Computed values

(100) In3P2As surface [Imm2], 6.3 Å thick film; DFT-LDA; electron affinity 4.89 eV
Ni2PdPt3Fe2 [Cmmm], neutral Fe antisite on the Ni site (FeNi), supercell of 32 atoms; GGA-PBE; electronic density of states near the Fermi level (within about 0.4 eV) 0.909 states/eV per atom; spin polarization near EF -49.43 %; net spin magnetisation per cell 39.95 μ_B; largest on-site spin moment 3.211 μ_B
(11-20) Al3In2AsSb4 surface [R3m], 8.9 Å thick film; PBE+D3(BJ); ionization potential 4.83 eV
Ta2LiKO6 [R3], neutral O self-interstitial (O(i)), 30-site supercell, all Δμ = 0 relative to the elemental phases; GGA-PBE (remark: doubtful: it includes the strain energy of another functional's geometry); defect formation energy 1.27 eV
Al3GaN3As [Amm2]; GGA-PBEsol; theoretical bandgap energy 0.00 eV
(100) TiHfN surface [Pmn21], 4.7 Å thick film; GGA-PBEsol; electronic density of states near the Fermi level (within about 0.2 eV) 0.995 states/eV per atom
(11-20) Rb6PAs surface [P-6m2], 12.2 Å thick film; PET-OMAD-S (machine-learned potential) (remark: doubtful: the cells may differ in a second way, such as a distortion that only some of them made, so their differences needn't come from the stated change); surface formation energy 0.17 J m-2
NbWMo2S8 [Pmm2], neutral W-on-Mo antisite (site 2 of 2), 24-atom cell; PBE+D3(BJ); electronic density of states near the Fermi level (within about 0.4 eV) 0.233 states/eV per atom
GaAlPt [F-43m]; MACE-MPA-0 (machine-learned potential); mean atomic volume 17.7 Å³/atom
AlBNP [P-6m2], Ti replacing Al (TiAl), doped with 25% titanium, biaxially strained by +1.5% in the ordered crystal's own (0001) plane; HSEsol (remark: doubtful); net spin magnetisation per cell 0.222 μ_B; largest on-site spin moment 0.034 μ_B
In9Al2GaN12 [P31m]; DFT-LDA (remark: doubtful: the gap is so narrow that the bands may be inverted); hole effective mass (harmonic mean over directions) 0.123 m₀
(11-20) rhombohedral caesium germanium bromide surface, 12.0 Å thick film; GGA-PBE; electron affinity 3.47 eV
Pd [Fm-3m], neutral H interstitial, 27-atom cell, from the pure elements; GGA-PBE; defect formation energy -0.10 eV
(010) NiMg3C4 surface [Immm], 10.8 Å thick film; GGA-PBE; work function Φ 4.04 eV
CSi2 [C2/m]; PET-OMAD-S (machine-learned potential); formation energy 0.19 eV per atom
hafnium titanate [P21]; GGA-PBEsol; minimum nearest-neighbour distance 1.883 angstrom